Task: estimate the SevenNet-0 (machine-learned potential) result for Ta3Hf2CrSb2 in Pm.
Answer: formation energy per atom -0.05 eV per atom

Task: estimate the PBEsol result for HfMoN2 in P-3m1.
Answer: formation energy per atom -1.07 eV per atom

Q: What does revPBE give for ScHfCo4 in F-43m?
A: The electronic density of states near the Fermi level (within about 0.2 eV) is 1.081 states/eV per atom.

Task: estimate the rSCAN result for TiNbO4 in I-4m2.
Answer: electronic density of states near the Fermi level (within about 0.2 eV) 0.446 states/eV per atom, spin polarization ratio near the Fermi energy 73.05 % and largest local spin magnetic moment μ_spin 0.451 μ_B

Task: estimate the LDA result for Nb2MnSi6 in C222.
Answer: electronic density of states near the Fermi level (within about 0.2 eV) 0.372 states/eV per atom, spin polarization ratio near the Fermi energy -24.86 % and largest local spin magnetic moment μ_spin 0.688 μ_B

Q: What does SCAN give for Cu2CoGa in Fm-3m?
A: The electronic density of states near the Fermi level (within about 0.2 eV) is 0.954 states/eV per atom, the mean carrier speed at the Fermi energy is 2.763 10⁵ m/s, the spin polarization ratio near the Fermi energy is -68.11 % and the largest local spin magnetic moment μ_spin is 1.518 μ_B.

Task: estimate the PET-MAD-S 1.6 (machine-learned potential) result for Al5P2As3 in Imm2.
Answer: atomic volume 21.9 Å³/atom

Task: estimate the SevenNet-0 (machine-learned potential) result for MgO in Fm-3m.
Answer: highest zone-center phonon frequency of the computed cell 522.0 cm^-1

Task: estimate the WC result for HgCd3S2Se2 in P3m1.
Answer: formation energy per atom -0.49 eV per atom

Q: What does r2SCAN give for cubic perovskite AlBiO3?
A: The bulk modulus B is 211 GPa.

Q: What does PBE give for NaNdBiI in P4/mmm (remark: doubtful: the run may have ended in a false, metastable or unconverged electronic or spin state)?
A: The mass per unit volume is 5.927 g/cc, the avg. NN distance rNN is 3.257 Å, the lattice parameter a is 4.607 Å, the lattice parameter c is 6.642 Å and the average distance from the Nd site to its 6 nearest neighbors is 3.279 Å.

Task: estimate the r2SCAN result for TaPdGe in P4/nmm.
Answer: electronic density of states near the Fermi level (within about 0.2 eV) 0.619 states/eV per atom